Simulation summary

Within HSE06 ΔSCF on r2SCAN+rVV10 geometries, a Cl atom (in Cl3H3N2W; bonded to W; one of 3 alike) of the adsorbed product of the step N-WCl4* + N2H4 → N-WCl3(NHNH2)* + HCl (earlier: WCl5 binds at N-H and loses Cl as HCl) on (0001) face of beta-Si$_{3}$N$_{4}$ bearing 6.0 NH$_{2}$ and 6.0 NH species per square nanometre (adsorbate coverage of 0.67 per nm²) (remark: its lab check passed, but had no case like this; the product may have lower forms) is found to have a Cl 2p3/2 BE (vs. E$_{vac}$ of the adsorbate-free surface, one-point calibration to experiment) of 202.14 eV. aqueous [Mg(HSO4)(H2O)5]⁺ (octahedral, singlet, ligand bound by 1 sulfuryl O, protonated at sulfuryl O; ligand, in any protonation state: sulfate) was studied in B3LYP-D4/C-PCM with no outer waters, where its highest harmonic vibrational frequency equals 3839 cm-1. HF$_{2}$⁻ attack on a Ga(NH$_{2}$)$_{2}$(NH$_{3}$)-NHGa(NH$_{2}$)$_{2}$(NH$_{3}$) cluster representing GaN with Ga–N bond rupture in aqueous medium (microsolvated by 3 extra waters, 1 mol/L etchant, metal binds the entering ligand first) was studied in r2SCAN-D4/SMD//B3LYP-D4 (remark: this method missed its lab check; the change with temperature is unreliable; the metal has fewer neighbors than in many solids, so may react far more easily than its film; the metal may hold too few waters; ωB97M-V's barriers on metals are below measured ones; forms with a further bridge, which can be much lower, were left out), where its log10 k (Eyring, per bond, k in s⁻¹, 80 °C, 1 M etchant) equals 5.0. The band of the symmetric C-H stretch of CH3 bonded to C (2 modes per cell) at the reacting site after the step O-HfCl3* + iPrOH → O-HfCl2(OiPr)* + HCl (earlier: HfCl4 binds at O-H and loses Cl as HCl) on Q³ α-cristobalite SiO$_{2}$(101) surface (4.9 SiOH nm⁻²) (simulation cell of 1.6 nm²) was studied in PBEsol (remark: such values missed their lab check in r2SCAN+rVV10; another conformer than in r2SCAN+rVV10; the product may have lower forms), where its intensity-weighted harmonic frequency ΣI_iω_i/ΣI_i equals 2954 cm-1.